Calculated properties

Formula & Space group & System & Functional & Ionization energy [eV] & measured \\
\hline
Ge$_5$Si & Imm2, orthorhombic & (010) face, H-terminated 6.0 Å slab & DFT (PBE) & 4.77 & - \\
zinc-blende gallium nitride & - & (110) face, 4.9 Å thick layer & DFT (PBE) & 5.57 & GaN (P63mc): ionisation energy = 7.5 eV (p-type; sum of electron affinity and band gap) \\
boron nitride & Fmm2, orthorhombic & nanosheet, 3L & HSE06@PBE & 6.52 & - \\
BeSnP2 & I-42d & (110) surface, 5.7 Å film & r2SCAN+D3(BJ) & 5.50 & - \\